Simulation summary

Task: estimate the CCSD(T)//PBE0-D3(BJ) result for the gas-phase reaction SiH3OCH(CH3)2 → CH3C(CH3)O + SiH4 (remark: the same calculation in ωB97M-V missed its lab check on main-group barriers).
Answer: Eyring activation enthalpy at 298 K (single step) 287.0 kJ/mol

Task: estimate the rev-vdW-DF2 result for adsorbed atomic O on Si-terminated CoSi2(111) precovered with CO at 3.6 × 10¹⁴ cm⁻² (periodic surface cell of 1.12 square nanometres) (remark: this method missed its lab check on clean surfaces).
Answer: formation energy relative to H2O(g) and H2(g) -0.13 eV and ΔΔE_ads vs. clean surface (positive = weaker binding) 0.00 eV

Task: estimate the scalar-relativistic r2SCAN result for an isolated pair of neutral Li and Re atoms (lowest electronic state found, positive if the Re end is positive).
Answer: dipole moment at R = 0.9 Å 1.64 D, dipole moment at R = 1 Å 1.31 D, dipole moment at R = 1.1 Å 1.00 D, dipole moment at R = 1.2 Å 0.34 D, dipole moment at R = 1.3 Å -0.56 D and dipole moment at R = 1.4 Å -1.60 D

Task: estimate the r2SCAN-D4/SMD//B3LYP-D4 with 12 explicit outer waters result for aqueous complex formation ([Pd(H2O)4]^2+ + C6H4N3^- = [Pd(C6H4N3)(H2O)3]^+ + H2O) (ligand, in any protonation state: benzotriazole) (remark: the same calculation in ωB97M-V/SMD missed its lab check; the method's mean absolute error on like measurements is 1.9 log units; a structure keeps a stray imaginary mode).
Answer: log K for binding at 25 °C 12.9

Q: What does TASK give for a Si dangling bond (backed by two Si and one Ge, a centre of the Pb family) near the interface of SiO2/Si0.75Ge0.25(001) strained to Si (d_int = 0.9 Å (in Si0.75Ge0.25, from interface #1)) (remark: one site in one model; the same calculation in HSE06 failed its lab check on Si and SiC)?
A: The effective U for charge state 0 is 0.80 eV.

Q: What does harmonic transition-state theory on optB88-vdW//rev-vdW-DF2 give for the reaction Ru(tmm)(CO)3* + O* → Ru(tmm)(CO)2* + CO2* on Ru(0001) (tmm: trimethylenemethane) (remark: the same calculation in rev-vdW-DF2 missed its lab check on barriers; only an estimate, as no saddle converged)?
A: The log10(k_f/s⁻¹) at 200 °C, per site at unit coverages is -3.5, the log10(k_f/s⁻¹) at 300 °C, per site at unit coverages is -0.6, the log10(k_f/s⁻¹) at 400 °C, per site at unit coverages is 1.3 and the log10 of the reverse rate constant in s⁻¹ at 300 °C, per site at unit coverages is 4.8.

Q: What does PBEsol ΔSCF on r2SCAN+rVV10 geometries give for a B atom (bonded to 2 Cl, and to 2 Cu of the surface) of intact adsorbed BCl2 on pristine copper (111) substrate (adsorbed at a surface density of 1.14 × 10¹⁴ per cm²) (remark: its lab check passed, but had no case like this)?
A: The boron 1s electron binding energy below the Fermi level after calibration against a single experimental peak is 190.53 eV.

Q: What does transition-state theory on r2SCAN-D4//PBE0-D3(BJ) give for the gas-phase reaction Nb(NtBu)(NEt2)3 + HF → Nb(NtBu)F(NEt2)2 + HNEt2 (remark: not checked against measurements; the reactants first form a complex; the barrier from the reactants' complex may be much higher; at the collision or kT/h limit)?
A: The log10(k′/s⁻¹), with k′ the pseudo-first-order rate constant at 100 Pa co-reactant and 200 °C is 6.9.

Task: estimate the r2SCAN-D4//ωB97X-D3(BJ) result for the AsO2 + Cl channel of gas-phase AsO2Cl dissociation (remark: not checked against measurements).
Answer: bond strength (BDE, 0 K) 2.57 eV

Task: estimate the a collision-limit estimate on ωB97M(2)//PBE0-D3(BJ) with Lindemann falloff result for the gas-phase reaction IrCp(CO)2 → IrCp(CO) + CO (remark: not checked against measurements; a ground state's spin is unsure; the products need a change of spin).
Answer: log k upper limit (base 10, k in s⁻¹) at 300 °C and 100 Pa N2 -8.3

Task: estimate the rev-vdW-DF2 result for ring-opening reaction of cyclo[C(CH)CCHCHCH]* to adsorbed CHCCHCHCHC over Pt(111) (remark: this method missed its lab check).
Answer: activation barrier relative to the adsorbed reactant 0.99 eV

Task: estimate the harmonic transition-state theory on r2SCAN+rVV10//rev-vdW-DF2 result for the reaction H2O* + I* → HI* + OH* on Mo(110) (remark: the same calculation in rev-vdW-DF2 missed its lab check on barriers).
Answer: log10(k_f/s⁻¹) at 200 °C, per site at unit coverages -1.4, log10(k_f/s⁻¹) at 300 °C, per site at unit coverages 0.9, log10(k_f/s⁻¹) at 400 °C, per site at unit coverages 2.5 and log10 of the reverse rate constant in s⁻¹ at 300 °C, per site at unit coverages 10.2

Q: What does HSE06 on r2SCAN geometries give for an O atom (bonded to 4 Zn; 3.83 Å from the defect) at an O vacancy (charge +2; the missing O was bonded to 1 Ga and 2 Zn; nearest metals Zn at 1.9 Å, Ga at 2.4 Å, Zn at 2.5 Å, Ga at 2.8 Å and Zn at 3.6 Å) in amorphous In-Ga-Zn-O (In:Ga:Zn = 1:3:6) (remark: such values missed their lab check; a learned potential made the glass; the sign means little, as η is near 1)?
A: The electric quadrupole coupling constant C_Q of the O-17 nucleus is -2.44 MHz.

Q: What does ωB97M-V//ωB97X-D3(BJ) give for the gas-phase ion-pair formation e⁻ + HfEtCl → HfCl⁺ + C2H5⁻ + e⁻ (remark: not checked against measurements; the spin-orbit correction may lower a closed shell slightly too much; spin-contaminated)?
A: The 0 K thermochemical threshold energy is 10.13 eV.

Task: estimate the HSE06 on r2SCAN+rVV10 geometries result for Ca-substituted polar orthorhombic HfO2 with Ca on 3.12% of cation sites and 1.56% of the O sites vacant to compensate it ((001)-oriented film at -3% epitaxial strain, biaxial, one Hf31CaO63 special quasirandom structure, uniform switching through the t-phase) (remark: not checked against measurements).
Answer: ferroelectric switching barrier 65.8 meV per formula unit

Task: estimate the rev-vdW-DF2 result for SiF* dissociation to F* and Si* on Si-terminated PtSi(011) (indexed with b < a < c) (remark: not checked against measurements).
Answer: Δ_rE for separately adsorbed species -0.28 eV

Task: estimate the HSE06-D3(BJ) on r2SCAN+rVV10 geometries result for one HF molecule on free-standing monolayer 1H-MoS2 with one S vacancy in the upper face (remark: r2SCAN+rVV10 missed its lab check on the few such cases measured).
Answer: adsorption energy (in its physisorption well on the upper side, negative if bound) -0.227 eV

Task: estimate the r²SCAN result for an O atom (bonded to 3 Ga; to 2 In and 2 Ga without the defect; 2.80 Å from the defect) at interstitial H (charge -1; as a hydroxyl; nearest metals Ga at 2.5 Å, In at 2.6 Å, Ga at 2.7 Å, In at 2.7 Å and In at 3.5 Å) in amorphous indium gallium oxide with an atomic In:Ga ratio of 1:2 (remark: such values missed their lab check; a learned potential made the glass; metals trap two of the electrons, and in HSE06 such forms are almost never as stable as charge +1; includes a lasting rearrangement of the glass).
Answer: electric quadrupole coupling constant C_Q of the O-17 nucleus 4.93 MHz and EFG asymmetry parameter η 0.31

Q: What does r2SCAN+rVV10 give for one H2 molecule in glassy HfO2 (saddle point at a single cell's diffusion bottleneck, in an Hf5O5 ring, centered 0.88 Å from the closest atom of the guest-free glass, closest contact d(H–O) = 1.74 Å) (remark: a learned potential made the glass; bonds of the glass change; for the intact gas, which may also react with the glass)?
A: The net AIM charge on the molecule is -0.01 e, the intramolecular bond distance is 0.769 Å, the maximum displacement magnitude among the glass matrix atoms is 1.42 Å and the energy cost of deforming the glass is 0.64 eV.

Q: What does HSE06+rVV10 on r2SCAN+rVV10 geometries give for one K atom on free-standing monolayer 1H-MoS2 with Re in place of one Mo (remark: the same calculation in r2SCAN+rVV10 missed its lab check)?
A: The maximum binding energy over all sites, relative to the free atom (positive = bound) is 2.19 eV, the transition-state energy for penetration relative to the free atom is 7.92 eV, the energy at the most stable site relative to an adatom on the pristine sheet is -0.28 eV and the energy difference between the penetration transition state and an adatom on the pristine sheet, positive if the transition state is higher is 9.84 eV.

Q: What does r2SCAN+rVV10 give for an N atom (bonded to 3 C; one of 2 alike) of intact adsorbed 1,3-dimethylimidazol-2-ylidene on a-SiO2 functionalized with OH at 4.1 groups/nm² (adsorbed at a surface density of 0.69 × 10¹⁴ per cm²) (remark: one small patch, and a learned potential made the glass; the surface is metastable, as it has a lower form; at best metastable, as a reacted form is lower)?
A: The shortest N–C bond is 1.34 Å, the longest N–C bond is 1.46 Å and the vertical distance above the highest heavy atom of the adsorbate-free surface is 1.0 Å.

Q: What does r2SCAN+rVV10 give for In-substituted wurtzite GaN (33.3% cation-site substitution) ((0001) film, in-plane biaxial strain -2%, a single quasi-random Ga32In16N48 configuration)?
A: The mass density is 6.707 g/cc, the effective polar phonon frequency perpendicular to c is 540 cm-1 and the effective polar phonon frequency along the c axis is 517 cm-1.

Q: What does ωB97M-V//ωB97X-D3(BJ) give for the SiHI + F channel of gas-phase SiHFI dissociation (remark: not checked against measurements)?
A: The bond strength (BDE, 0 K) is 4.93 eV.

Task: estimate the transition-state theory with Eckart tunneling on ωB97M-V//ωB97X-D3(BJ) result for the gas-phase reaction HN(CH3)2 + SiCl(OSiH3)3 → HCl + Si(OSiH3)3(N(CH3)2) (second reactant: a molecular model of a chloride; surface modeled: silica) (remark: not checked against measurements; overstated, as the saddle lies below the reactants).
Answer: log10 of the per-collision reaction probability at 100 °C in the high-pressure limit -8.8, log10 of the per-collision reaction probability at 200 °C in the high-pressure limit -8.6, log10 of the per-collision reaction probability at 300 °C in the high-pressure limit -8.4 and log10 of the per-collision reaction probability at 400 °C in the high-pressure limit -8.2